DFT results

According to r²SCAN, ScZnAlSn (space group Pmmm) has a density of states within about 0.2 eV of the Fermi level of 0.394 states/eV per atom, a mean Fermi velocity of 6.644 10⁵ m/s, a shear modulus (Hill average) of 45.58 GPa, a Young's modulus (Hill average) of 114.9 GPa, a Poisson's ratio (Hill average) of 0.261 and a longitudinal speed of sound in a polycrystal of 4.966 km/s.
According to SevenNet-l3i5 (machine-learned potential), MgSc2Zr (space group P4/mmm) (remark: doubtful: it relaxed to a cell whose proportions differ from the given one's by over 8%) has a formation energy of -0.01 eV per atom.